First-principles data

compound, symmetry, system, functional, remark, result
orthorhombic bromine(I) chloride (BrCl), Cmcm, "(100) biaxial strain, ε∥ = +1%, ε⊥ = 0", PBEsol+D4, doubtful: it relaxed to a cell whose proportions differ from the given one's by over 8%, softest optical mode frequency at q = 0 (negative if unstable) 43.36 cm⁻¹
trigonal TaTi2SiC4, P3m1, -, MACE-MPA-0 (machine-learned potential), -, softest optical mode frequency at q = 0 (negative if unstable) 74.41 cm⁻¹
tetragonal Pd2AgGa, I4/mmm, -, PET-OMat-S (machine-learned potential), -, second-order elastic constant C44 47.37 GPa; Poisson's ratio νH in the Hill approximation 0.430
orthorhombic ZnAlB4, Immm, -, WC, -, density of states within about 0.2 eV of the Fermi energy 0.136 states/eV per atom
Mg6Zn2N, Fm-3m, -, r²SCAN-L, -, formation enthalpy -0.25 eV atom⁻¹
rhombohedral potassium iododichloride (KICl2), R-3m, -, LDA, without LO-TO splitting, top zone-centre optical mode 269 cm⁻¹
monoclinic Li2TeSeO6F2, Cm, -, vdW-DF3-opt2, -, electron effective mass m* 0.83 mₑ
tetragonal RbNaMg2P2, P4mm, -, r²SCAN+D4, -, harmonic average of the effective mass of holes over crystal directions 0.757 mₑ
monoclinic NaTlIn2Cl4, P2/m, -, vdW-DF2, doubtful, harmonic average of the effective mass of holes over crystal directions 0.484 mₑ
tetragonal SrCaLa4In2N2, I4/mmm, -, r2SCAN, without LO-TO splitting, top zone-centre optical mode 372 cm⁻¹
trigonal Cd6S4SeTe, P3m1, -, MS-PBEl, -, V/N 28.0 Å³/atom
hexagonal Ta2GaB, P6_3/mmc, -, PBEsol, -, density of states within about 0.2 eV of the Fermi energy 0.214 states/eV per atom; Hill-averaged shear modulus GH 118.3 GPa; E_VRH 293.6 GPa; second-order elastic constant C11 331.9 GPa; second-order elastic constant C12 114.4 GPa; second-order elastic constant C13 128.4 GPa
rhombohedral CaZnPH, R-3m, -, PBEsol, -, compression modulus 66 GPa
tetragonal Ag8Ga, I4/mmm, -, GFN1-xTB (tight binding), -, V/N 18.7 Å³/atom
orthorhombic Be2PdO4, Cmmm, -, r2SCAN, -, V/N 8.5 Å³/atom
BaAg2Sn2, I4/mmm, -, HSE06, -, density of states within about 0.2 eV of the Fermi energy 0.339 states/eV per atom